First-principles data

crystal & space group & system & theory & remark & result & observed \\
\hline
Cu3Au-type Ag$_{3}$Au & - & - & LDA (VWN) & - & density of states within about 0.2 eV of the Fermi level 0.262 states/eV per atom & - \\
(0 1 0)-oriented gold sesquioxide surface & Fdd2 & 12.8 Å thin film & PBE+D3 & doubtful: it includes the strain energy of another functional's geometry & surface energy 1.5 J/m² & - \\
(11-20)-oriented ordered Cd$_{0.5}$Hg$_{0.5}$Te surface & P3m1 & 11.5 Å thin film & DFT-PBEsol & - & ionization potential 5.2 eV & - \\
(11-20)-oriented BGaSb$_{2}$ surface & P3m1 & 7.9 Å thin film & DFT-PBEsol & - & ionization potential 4.6 eV & - \\
iridium(IV) oxide & - & (100)-oriented film, thickness ≈ 11 Å & DFT-PBE & - & work function 6.2 eV & - \\
AuCu$_{3}$Sn$_{4}$ & C2/m & - & DFT-PBEsol & - & lowest optical phonon at the zone centre (negative if imaginary) 50.78 cm⁻¹ & - \\
BrCs$_{3}$I$_{2}$ & Cmmm & - & PBE+D3(BJ) & - & hole mass (harmonic mean over directions) 0.904 m_e & - \\
dibismuth tritelluride & R-3m & freestanding sheet, layer count 2 & PBE+D3(BJ) & - & electron affinity 4.4 eV & Bi2Te3 (R-3m): electron affinity 5.2 eV \\